{"formula": "β′-AgZn", "sg": "Pm-3m", "case": "+2% uniaxial strain along [111]", "xc": "r2SCAN+D3(BJ)-ATM", "density of states within about 0.2 eV of the Fermi level [states/eV per atom]": 0.234, "mean Fermi velocity [10⁵ m/s]": 15.14, "energy relative to the unstrained cell [meV/atom]": 3.439, "uniaxial stress, positive in tension [GPa]": 3.456}
{"formula": "CaF2-type cobalt disilicide", "case": "pressure: 12 GPa", "xc": "r²SCAN", "density of states within about 0.2 eV of the Fermi level [states/eV per atom]": 0.302, "mean Fermi velocity [10⁵ m/s]": 8.224}
{"formula": "Hf3CrN4", "sg": "Pm-3m", "case": "on the lattice of Hf3TiN4", "xc": "GGA-PBE", "density of states within about 0.2 eV of the Fermi level [states/eV per atom]": 0.301, "spin polarisation near the Fermi level [%]": 15.35, "shear modulus (Hill average) [GPa]": 159.1, "Young's modulus (Hill average) [GPa]": 394.3, "elastic constant C11 [GPa]": 535.1, "elastic constant C12 [GPa]": 110.5}
{"formula": "MnFeAs", "sg": "P-62m, hexagonal", "case": "pressure: 6 GPa", "xc": "GGA-PBEsol", "density of states within about 0.2 eV of the Fermi level [states/eV per atom]": 0.549, "spin polarisation near the Fermi level [%]": -66.93, "largest spin moment on one atom [μB]": 2.902, "experiment": "MnFeAs (P4/nmm) at ambient pressure: ordered moment = 3.6 μB (for Mn, neutron diffraction)"}
{"formula": "bct elemental tin", "sg": "I4/mmm, tetragonal", "xc": "GGA-PBEsol", "density of states within about 0.2 eV of the Fermi level [states/eV per atom]": 0.521, "mean Fermi velocity [10⁵ m/s]": 15.58}
{"formula": "copper indium oxide", "sg": "P4mm, tetragonal", "xc": "GGA-PBE", "density of states within about 0.2 eV of the Fermi level [states/eV per atom]": 0.375, "mean Fermi velocity [10⁵ m/s]": 4.864}
{"formula": "ThSbTe", "sg": "P4/nmm, tetragonal", "case": "+1% (001) biaxial strain", "xc": "DFT-LDA", "density of states within about 0.2 eV of the Fermi level [states/eV per atom]": 0.459}
{"formula": "MnFe", "sg": "P4/mmm, tetragonal", "xc": "r²SCAN", "remark": "doubtful", "density of states within about 0.2 eV of the Fermi level [states/eV per atom]": 1.385, "mean Fermi velocity [10⁵ m/s]": 3.325}
{"formula": "gallium(III) antimonide", "sg": "P-6m2, hexagonal", "xc": "GGA-PBE", "density of states within about 0.2 eV of the Fermi level [states/eV per atom]": 0.492, "mean Fermi velocity [10⁵ m/s]": 11.00}
{"formula": "PdIr", "sg": "R-3m, rhombohedral", "case": "-1.2% (0001) biaxial strain", "xc": "r²SCAN", "density of states within about 0.2 eV of the Fermi level [states/eV per atom]": 1.232, "mean Fermi velocity [10⁵ m/s]": 4.061, "energy relative to the unstrained cell [meV/atom]": 7.641, "mean in-plane stress, positive in tension [GPa]": -7.044}
{"formula": "Ti2PN", "sg": "P4/mmm", "case": "at 12 GPa", "xc": "SCAN", "density of states within about 0.2 eV of the Fermi level [states/eV per atom]": 0.510, "mean Fermi velocity [10⁵ m/s]": 5.791}
{"formula": "SnGe3", "sg": "R3m, rhombohedral", "case": "under uniaxial strain of -1% in the [11-20] direction", "xc": "PBE+D3", "density of states within about 0.2 eV of the Fermi level [states/eV per atom]": 0.058}
{"formula": "BaNb3O6", "sg": "R3m, rhombohedral", "case": "under uniaxial strain of +1% in the [0001] direction", "xc": "GGA-PBEsol", "density of states within about 0.2 eV of the Fermi level [states/eV per atom]": 0.367, "energy relative to the unstrained cell [meV/atom]": 1.404, "uniaxial stress, positive in tension [GPa]": 3.477}
{"formula": "C15 ZrMn2", "sg": "Fd-3m", "xc": "PW91", "density of states within about 0.2 eV of the Fermi level [states/eV per atom]": 1.070, "spin polarisation near the Fermi level [%]": 35.09, "largest spin moment on one atom [μB]": 0.796}
{"formula": "InC", "sg": "Fm-3m, cubic", "xc": "r²SCAN", "density of states within about 0.2 eV of the Fermi level [states/eV per atom]": 0.509, "mean Fermi velocity [10⁵ m/s]": 7.990, "shear modulus (Hill average) [GPa]": 64.09, "Young's modulus (Hill average) [GPa]": 167.1, "elastic constant C11 [GPa]": 238.5, "elastic constant C12 [GPa]": 93.62}
{"formula": "MgCu2-type BaPd2", "case": "+2.4% (001) biaxial strain", "xc": "TPSS", "remark": "doubtful", "density of states within about 0.2 eV of the Fermi level [states/eV per atom]": 0.219}
{"formula": "cobaltous iodide", "sg": "C2/m, monoclinic", "xc": "rVV10", "remark": "doubtful: the cell's symmetry or starting geometry may have kept it from a lower structure", "density of states within about 0.2 eV of the Fermi level [states/eV per atom]": 1.137, "spin polarisation near the Fermi level [%]": -3.04, "largest spin moment on one atom [μB]": 1.426}
{"formula": "LiC", "sg": "P6_3/mmc, hexagonal", "xc": "GGA-PBEsol", "remark": "doubtful", "density of states within about 0.2 eV of the Fermi level [states/eV per atom]": 0.441}
{"formula": "PbSnPF", "sg": "Amm2, orthorhombic", "case": "pressure: 4 GPa", "xc": "r²SCAN", "density of states within about 0.2 eV of the Fermi level [states/eV per atom]": 0.220, "mean Fermi velocity [10⁵ m/s]": 5.865}
{"formula": "CoPbH3", "sg": "Cmcm, orthorhombic", "xc": "rev-vdW-DF2", "density of states within about 0.2 eV of the Fermi level [states/eV per atom]": 0.452, "spin polarisation near the Fermi level [%]": -28.06}
{"formula": "copper monoxide", "sg": "P4_2/mmc, tetragonal", "xc": "GGA-PBE", "density of states within about 0.2 eV of the Fermi level [states/eV per atom]": 0.566, "mean Fermi velocity [10⁵ m/s]": 2.915}
{"formula": "Pt2Cu3Al3", "sg": "P-6m2, hexagonal", "xc": "GGA-PBE", "density of states within about 0.2 eV of the Fermi level [states/eV per atom]": 0.449}
{"formula": "ZrBi", "sg": "P63/mmc", "xc": "DFT-LDA", "density of states within about 0.2 eV of the Fermi level [states/eV per atom]": 0.458}
{"formula": "Mg2PdZn", "sg": "P4/mmm", "case": "-3% uniaxial strain along [110], other dimensions held", "xc": "GGA-PBEsol", "density of states within about 0.2 eV of the Fermi level [states/eV per atom]": 0.301, "uniaxial stress, positive in tension [GPa]": -5.267}